DFT results

HSE06+rVV10 on r2SCAN+rVV10 geometries gives single Bi atom on freestanding 1T-PtSe2 monolayer with one Se vacancy in the top Se layer (remark: not checked against measurements; may not be converged) an Ea for penetration of the sheet from above, from the landing site of 3.48 eV and an Ea for penetration of the sheet from below, from the landing site of 1.39 eV.